Simulation summary

Within r²SCAN, an O atom (bonded to 2 In and 1 Ga; to 1 In and 2 Ga without the defect; 1.54 Å from the defect) at an O vacancy holding two H (charge +2; as one H on metal and a hydroxyl; the missing O was bonded to 2 In and 1 Ga; nearest metals Ga at 1.9 Å, In at 2.3 Å, In at 2.4 Å, In at 3.4 Å and Ga at 3.5 Å) in amorphous ternary oxide containing indium and gallium in a mole ratio of 1 to 2 (remark: such values missed their lab check; a learned potential made the glass; includes a lasting rearrangement of the glass) is found to have a nuclear quadrupole coupling constant C_Q of ¹⁷O of 4.97 MHz and a ηQ of 0.12. Within HSE06 on r²SCAN geometries, an O atom (bonded to 3 Ga; 2.71 Å from the defect) at an O vacancy holding one H (charge +1; as H on metal; the missing O was bonded to 2 Ga and 1 Zn; nearest metals Zn at 1.9 Å, Ga at 2.0 Å, Ga at 2.5 Å, Ga at 3.1 Å and Ga at 3.2 Å) in amorphous ternary oxide containing gallium and zinc in a mole ratio of 2 to 1 (remark: such values missed their lab check; a learned potential made the glass) is found to have a nuclear quadrupole coupling constant C_Q of ¹⁷O of 5.89 MHz. Within LAK on r²SCAN geometries, an O atom (bonded to 2 In and 2 Ga at 1.91 to 2.42 Å) in amorphous ternary oxide containing indium and gallium in a mole ratio of 2 to 1 (quenched sample no. 4, free of defects) (remark: such values missed their lab check; a learned potential made the glass) is found to have a nuclear quadrupole coupling constant C_Q of ¹⁷O of 3.01 MHz. Within r²SCAN with semicore states, an O atom (bonded to 3 Ga at 1.80 to 2.05 Å) in amorphous ternary oxide containing gallium and zinc in a mole ratio of 5 to 1 (quenched sample no. 3, free of defects) (remark: such values missed their lab check; a learned potential made the glass) is found to have a nuclear quadrupole coupling constant C_Q of ¹⁷O of 4.65 MHz.